Calculated properties

HISS predicts that interstitial O next to interstitial O in β-Si3N4 (P63/m) (net spin 1 μB at charge -1 and 0 μB at charge -2) (remark: such barriers missed their lab check, and real ones can be far lower) has an E_b,n (classical, CC diagram, q = -1 before capture) of 1.13 eV, a Marcus barrier for electron capture in charge state -1 of 0.56 eV and a nonradiative hole capture barrier in the Marcus approximation, charge state -2 before capture of 0.30 eV.
PBEsol + Landauer transport predicts that Si at the Σ7 (111) twist grain boundary of fcc Cu (substitutional at Cu site, 2.58 solute atoms/nm²) (remark: the same calculation in r2SCAN missed its lab check on pure metals' clean boundaries; the solute changed the boundary's structure; may not be converged) has a solute contribution to the specific grain boundary resistance of 0.059 fΩ m², an areal resistance of 0.165 fΩ m², a mean electron reflection probability of 15.5 % and a Landauer conductance per unit area of 0.9412 ×10¹⁵ S/m².
PBEsol predicts that the band of the O-H stretch of OH bonded to Al (4 modes per cell) at the reacting site before the step O-H* + HfCl4 → O-HfCl3* + HCl on α-Al2O3(1-102) (hydroxylated, terminal OH: 4.1 nm⁻², bridging OH: 4.1 nm⁻²) (lateral cell size 1.2 nm²) (remark: such values missed their lab check in r2SCAN+rVV10) has an intensity-weighted band centre (harmonic) of 3758 cm⁻¹.
DD-RSH-CAM predicts that La on Mo's site in 2H-MoTe2 (P63/mmc) (remark: this charge state isn't settled) has a shortest La–Te bond length, q = -3 of 3.00 Å and a displacement of La from the lattice site in charge state -3 of 0.02 Å.
PBEsol on r²SCAN geometries gives dissolved Pt in W2C (P-31m) (rich limits set by the pure elements or spontaneous vacancies, ignoring other compounds) (remark: the same calculation in r2SCAN missed its lab check) an equilibrium activation energy Q for diffusion via W vacancies in the W-rich limit, measured from its lowest-energy site of 4.49 eV and a Q (V_W mechanism, equilibrium, C-rich, from the most stable site) of 4.38 eV.
optB88-vdW//rev-vdW-DF2 gives the reaction AlH3* → AlH2* + H* on Al-terminated D023-ZrAl3(110) (remark: this method puts whole depositions too far uphill) an energy change of the surface reaction, each species adsorbed on its own of 0.22 eV.
PBEsol on rescaled r²SCAN geometries gives a free-standing wire, 1.66 nm across and running along [10-10], of MoP (P-6m2) (84 atoms/cell, cell formula Mo42P42) (remark: functionals differ widely on its moments) a density of states at the Fermi level of 0.809 states/(eV atom).
CCSD(T)//ωB97X-D3(BJ) predicts that the abstraction HfCl4(g) + GeH3(g) → HfCl3(g) + GeH3Cl(g) (remark: the same calculation in ωB97M-V missed its lab check on activation energies; the saddle lies below the separated products; a lower saddle may exist; strong spin-orbit coupling is left out; its basis overbinds saddles with such heavy atoms, so the barrier is probably too low) has an activation enthalpy at 298 K relative to the separated reactants on the doublet surface of 70.3 kJ mol⁻¹.
ωB97M-V//ωB97X-D3(BJ) predicts that the vapor-phase abstraction reaction of (ethylbenzene)(1,3-butadiene)ruthenium with NH2 to Ru(cyclo[C(CH2CH2)CHCHCHCHCH])(CH2CHCHCH2) + NH3 (PhEt: ethylbenzene) (remark: this method missed its lab check on transition metals' reaction enthalpies) has an enthalpy change from reactants to products at 298 K of -25.0 kJ mol⁻¹, a molar Gibbs energy change on reaction at 100 °C and a pressure of 1 bar of -26.3 kJ mol⁻¹, a molar Gibbs energy change on reaction at 200 °C and a pressure of 1 bar of -27.0 kJ mol⁻¹, a molar Gibbs energy change on reaction at 300 °C and a pressure of 1 bar of -27.9 kJ mol⁻¹ and a molar Gibbs energy change on reaction at 400 °C and a pressure of 1 bar of -28.8 kJ mol⁻¹.
PBEsol gives polar orthorhombic (Pca21) HfO2 with La on 6.25% of the cation sites and compensating vacancies on 1.56% of the O sites ((001)-oriented film at -3% epitaxial strain, biaxial, one Hf30La2O63 special quasirandom structure, uniform switching in which polar layers become spacers and vice versa) (remark: the same calculation in r2SCAN+rVV10 missed its lab check; real films switch at far lower fields) an intrinsic coercive field from the maximum slope of the switching path, forward of 13.3 MV/cm and an intrinsic switching field from the maximum slope of the energy path, backward of 7.0 MV/cm.
PBEsol ΔSCF on r²SCAN+rVV10 geometries predicts that a Cl atom (in ClF, which has no bond to the surface; bonded to F; accepting 2 H bonds from N) of reacted ClF3 (split into ClF2 (on Ti) and F (on Ti)) on TiN(111) with a complete NH monolayer at the would-be N positions (surface coverage 1.08 nm⁻²) (remark: its lab check passed, but had no case like this; an idealized termination; other products may be lower; a charge-transfer final state, so the main line may lie higher) has a Cl 2p3/2 core-level binding energy relative to E_F (calibrated against one experimental peak) of 198.96 eV.
rev-vdW-DF2 gives the reaction Sc(N(CH3)2)2* + H* → Sc(N(CH3)2)* + HN(CH3)2* on Sc/Si-terminated ScSi(010) (axes c < a < b) (remark: this method missed its lab check; the saddle is only one stage's, and another may be higher; a lower minimum lies just before the saddle; DFT didn't follow the whole path) a barrier height from the separately adsorbed reactants of 1.61 eV.